Calculated properties

At the ωB97M-V/SMD//B3LYP-D4 level, NH2O⁻ attack in aqueous solution that breaks the Si–Si bond of SiF2-Si on a (100)-type edge of a ten-atom silicon cage passivated with hydrogen (3 additional explicit H₂O, etchant at 1 mol L⁻¹, associative reaction path) (remark: this method missed its lab check) shows an electronic energy ΔE of the first intermediate (an adduct) with the separated reactants as zero of -124.6 kJ mol⁻¹, an electronic energy of TS2 (Si–O bond formation) relative to separated reactants of -95.5 kJ mol⁻¹, an electronic energy of the second intermediate (adduct) relative to the isolated reactants of -103.6 kJ mol⁻¹, a relative electronic energy of TS3 (H transfer, separated reactants set to zero) of -101.9 kJ mol⁻¹, an electronic energy of the adduct (third intermediate) referenced to the infinitely separated reactants of -130.3 kJ mol⁻¹ and an electronic energy of the fourth intermediate relative to the separated reactants (with the bond broken and a new group on the center) of -140.7 kJ/mol.